Calculations on NaLiIn2O4 (I-4) with DFT (LDA) (remark: doubtful: it includes the strain energy of another functional's geometry) yield an E_form of -1.84 eV atom⁻¹. With SOGGA11, we obtain for SrCaTi2O6 (Pmc21) (remark: doubtful: it includes the strain energy of another functional's geometry) an E_form of -2.66 eV atom⁻¹. With DFT (r2SCAN), we obtain for Ca2SnSeS2 (C2) an E_form of -1.73 eV atom⁻¹. With hybrid DFT (HSE06), we obtain for RuPdP (F-43m) an E_form of -0.63 eV atom⁻¹. Calculations on CaAgIn2 (R3m) with r2SCAN+SOC yield an E_form of -0.34 eV atom⁻¹. Calculations on InGa2SbAs2 (Imm2) with DFT (r2SCAN) yield an E_form of -0.32 eV atom⁻¹. Calculations on KCdSbI5Br (P1) with SG4 (remark: doubtful: it includes the strain energy of another functional's geometry) yield an E_form of -0.81 eV atom⁻¹. With DFT (LDA), we obtain for Zr2GaC (R3m) an E_form of -0.79 eV atom⁻¹. With r2SCAN+rVV10, we obtain for Sr2K2NiO2Se2 (I4/mmm) an E_form of -1.68 eV atom⁻¹. Calculations on LiBaScP2 (I-4m2) with DFT (LDA) yield an E_form of -1.22 eV atom⁻¹. Calculations on KScSe2 (R-3m) with r2SCAN+D3(BJ)-ATM yield an E_form of -1.91 eV atom⁻¹. Calculations on Ba3RhO6 (C2/m) with DFT (r2SCAN) (remark: not the ground state) yield an E_form of -2.10 eV atom⁻¹. With PET-OMAD-S (machine-learned potential), we obtain for stannite Cu2CdSiTe4 (I-42m) an E_form of -0.12 eV atom⁻¹. With DFT (r2SCAN), we obtain for RbSnBr3 (rubidium tin tribromide) (R-3c) an E_form of -1.42 eV atom⁻¹. Calculations on Pb3ZnS3Te (Pm) with DFT-PBEsol yield an E_form of -0.40 eV atom⁻¹. Calculations on TeO3 (tellurium(VI) oxide) (P6_322) with WC yield an E_form of -0.86 eV atom⁻¹. Experimentally, TeO3 (R-3c) has a formation enthalpy of -348 kJ/mol, or -0.902 eV/atom (298 K). With hybrid DFT (HSE06), we obtain for In2GaSb3 (P3m1) (remark: doubtful: it includes the strain energy of another functional's geometry) an E_form of -0.21 eV atom⁻¹. Calculations on Cu2SnSiS4 (I-42m) with DFT (LDA) (remark: doubtful: it includes the strain energy of another functional's geometry) yield an E_form of -0.48 eV atom⁻¹. Calculations on Nb2Te (P4/nmm) with HSE06+D3(BJ) yield an E_form of -0.40 eV atom⁻¹. Calculations on LaAuGe (P-6m2) with DFT-PBEsol yield an E_form of -0.87 eV atom⁻¹. Calculations on ordered Al0.25In0.75S (Pm-3m) with PET-OMat-S (machine-learned potential) yield an E_form of -0.39 eV atom⁻¹. Calculations on RaNiBr6 (R-3m) with DFT (r2SCAN) yield an E_form of -1.21 eV atom⁻¹. With BEEF-vdW, we obtain for V2CAsP (P2/m) an E_form of -0.36 eV atom⁻¹. With SevenNet-0 (machine-learned potential), we obtain for Zr4C2SbS (P-6m2) an E_form of -1.09 eV atom⁻¹. Calculations on MoRuNi2 (I-4m2) with BEEF-vdW yield an E_form of -0.03 eV atom⁻¹. Calculations on Zn2SnSe4 (I-4) with r2SCAN+D3(BJ) yield an E_form of -0.64 eV atom⁻¹. Calculations on MoVS4 (P2/m) with HSE06+D3(BJ) yield an E_form of -0.88 eV atom⁻¹. Calculations on RaAl2H6 (R3m) with N12 (remark: doubtful: it includes the strain energy of another functional's geometry) yield an E_form of 0.13 eV atom⁻¹. With DFT-PBEsol, we obtain for LuGaAl2O6 (R3m) an E_form of -2.78 eV atom⁻¹. With DFT (r2SCAN), we obtain for LaCN2Br (P2_1/m) an E_form of -1.38 eV atom⁻¹. With SevenNet-0+D3(BJ) (machine-learned potential), we obtain for Mg4ZnCdO6 (C2/m) an E_form of -2.29 eV atom⁻¹. Calculations on MgGa2SiP4 (I-42m) with DFT (r2SCAN) yield an E_form of -0.51 eV atom⁻¹.